First-principles data

Q: What does transition-state theory on r²SCAN+rVV10 give for the reaction [C4H10O3P]* + Ru(tmm)(CO)3 → [C4H10O3P]Ru(tmm)(CO)2* + CO (Ru(tmm)(CO)3 = tricarbonyl(trimethylenemethane)ruthenium) at a full inhibitor layer of butylphosphonic acid (bound by BuPO3H2 + OH* → PC4H10O3* + H2O; 3.4 per nm²) on a-SiO2 slab with 4.1 surface OH per nm² (1.45 nm² surface unit cell, gas-phase pressure of 10 Pa) (remark: not checked against measurements; an unconfirmed saddle; one patch of a glass that a learned potential made; the slab has a lower form; with estimated vibrations)?
A: The log10 of the net rate per site in s⁻¹, ignoring competing reactions (150 °C) is -16.0, the log10 of the net rate per site in s⁻¹, ignoring competing reactions (250 °C) is -13.3 and the log10 of the net rate per site in s⁻¹, ignoring competing reactions (350 °C) is -11.4.